Computed values

With hybrid DFT (HSE06), we obtain for the complex formed by substitutional aluminum on the lanthanum site and an interstitial hydrogen atom in hexagonal lanthanum oxide (charge 0, spin 1/2, about C1 symmetry, nucleus: La with 7 O at 2.33 to 2.80 Å and 1 H at 2.69 Å, with the most spin) (remark: this charge is never the stable one; the cell is far too small for this state; the isotropic part lacks core polarization) a ¹³⁹La A-tensor principal component (smallest in magnitude) of 42.1 MHz, an intermediate-magnitude principal value of the ¹³⁹La hyperfine tensor of 43.0 MHz and a largest-magnitude principal value of the HFC tensor A(¹³⁹La) of 74.1 MHz.